ScAgSSe (space group R-3m) was studied in r²SCAN (remark: without LO-TO splitting), where its highest zone-center phonon equals 306 cm-1.
AlTl4AgSe8 (space group P-42m) was studied in r²SCAN (remark: without LO-TO splitting), where its highest zone-center phonon equals 356 cm-1.
Al3GaP2Sb2 (space group Cm) was studied in r²SCAN (remark: without LO-TO splitting), where its highest zone-center phonon equals 425 cm-1.
Within PET-OMAD-S (machine-learned potential), CaMg2NBi (space group P4/mmm) (remark: without LO-TO splitting) is found to have a highest zone-center phonon of 384 cm-1.
Within GFN1-xTB (tight binding), InGa4P5 (space group I-4) (remark: without LO-TO splitting) is found to have a highest zone-center phonon of 349 cm-1.
PtCu3 (space group R-3m) (on the lattice of PtNi3) was studied in EAM (force field) (remark: without LO-TO splitting), where its highest zone-center phonon equals 296 cm-1.
Within HSE, BaCaAs2 (space group P-6m2) (+2% uniaxial strain along [1-100], other dimensions held) (remark: without LO-TO splitting) is found to have a highest zone-center phonon of 227 cm-1.
Sn3Mg3Se5Te (space group P3m1) was studied in GGA-PBEsol (remark: without LO-TO splitting), where its highest zone-center phonon equals 284 cm-1.